compound; symmetry; system; theory; result
Al8SbAs7; F-43m; F on As's site, an ordered alloy, on the 24g site with 4 Al neighbours at a mean 2.47 Å; r2SCAN with HSE06 band edges; "E_ZPL (electron capture, initial charge +2) 0.86 eV; reorganization energy for electron capture by the q = +2 defect 0.34 eV; mean phonon energy of the q → q − 1 electron-capture transition with q = +2 16 meV; Huang–Rhys factor S (lower bound, electron capture, q = +2) 20.4; classical ΔEb for nonradiative electron capture at charge +2 0.21 eV; emission linewidth at 300 K for electron capture by the +2 charge state 0.32 eV"
InAl7N8; Cm; B on In's site, an ordered alloy; DD-RSH-CAM; "E_ZPL (electron capture, initial charge +1) 3.87 eV; reorganization energy for electron capture by the q = +1 defect 1.32 eV; mean phonon energy of the q → q − 1 electron-capture transition with q = +1 63 meV; Huang–Rhys factor S (lower bound, electron capture, q = +1) 21.1; classical ΔEb for nonradiative electron capture at charge +1 1.22 eV; Eem (radiative e⁻ capture, initial charge +1) 2.55 eV"
MgZn3Se4; P-43m; Pt on Mg's site, an ordered alloy; DD-RSH-CAM; "zero-phonon energy for hole capture at a centre of charge -1 2.15 eV; Franck–Condon shift for hole capture at charge -1 0.35 eV; average phonon energy ⟨ħω⟩ for hole trapping at a defect of charge -1 18 meV; lower-bound estimate of the Huang–Rhys parameter S for hole trapping in charge state -1 19.2; classical barrier ΔEb for non-radiative hole capture in the -1 charge state 2.28 eV; luminescence peak if a centre of charge -1 captures a hole radiatively 1.80 eV"